When a regular As-As bond with added H and OH near the interface of Al2O3 on As-terminated In0.5Ga0.5As(001) (1.2 Å into the In0.5Ga0.5As from interface 1, the upper As-terminated (001) face of In0.5Ga0.5As against Al2O3) is calculated with HSE06 (remark: one site in one model; a lower structure may be missing; includes a wider rearrangement of the stack; not checked against measurements), the passivation ΔE referenced to molecular H2 and O2, midgap Fermi level of In0.5Ga0.5As, negative if exothermic is -3.71 eV and the passivation reaction energy (negative if exothermic) from H2O (Fermi level at mid-gap of In0.5Ga0.5As) is -1.10 eV.